Simulation summary

Al-site P at the [001] symmetric tilt Σ5 (310) boundary in the L1₂ intermetallic Al3Sc, on an Al site at a distance of 1.9 Å from the grain boundary plane, 1 solute atom per 1.06 nm² of boundary by r²SCAN (remark: not checked against measurements) -> bulk-to-segregation-site energy difference for the solute, substitutional in bulk Al3Sc as reference (negative = exothermic segregation) -0.98 eV